Simulation summary

When a shorted capacitor of polar (Pca21) HfO2 (001) between W(110) electrodes (8 cation planes thick, bcc W strained to fit the film, abrupt single-domain model, polarization counted from cubic fluorite, with 1/2 O added for each outermost cation at its top interface, polarized away from the top interface, at the interface that the polarization points away from) is calculated with r2SCAN+rVV10 (remark: not checked against measurements), the density of atomic contacts across the interface between film-side O and electrode-side W is 25.5 per nm², the shortest O(film)–W(electrode) distance is 1.98 Å, the average O(film)–W(electrode) bond length is 2.15 Å, the density of atomic contacts across the interface between film-side Hf and electrode-side W is 25.5 per nm², the shortest Hf(film)–W(electrode) distance is 2.98 Å and the average Hf(film)–W(electrode) bond length is 3.56 Å.
When an orthorhombic (Pca2_1) ZrO2(001) ferroelectric capacitor with W(110) electrodes at zero bias (8 cation planes thick, bcc W strained to fit the film, abrupt single-domain model, polarization counted from cubic fluorite, with 1/2 O removed and 1/2 N added for each outermost cation at its top interface, polarized away from the top interface, at the interface that the polarization points toward) is calculated with r2SCAN+rVV10 (remark: not checked against measurements), the density of atomic contacts across the interface between film-side O and electrode-side W is 8.8 per nm², the shortest O(film)–W(electrode) distance is 2.01 Å, the average O(film)–W(electrode) bond length is 2.08 Å, the density of atomic contacts across the interface between film-side Zr and electrode-side W is 28.8 per nm², the shortest Zr(film)–W(electrode) distance is 2.83 Å and the average Zr(film)–W(electrode) bond length is 3.25 Å.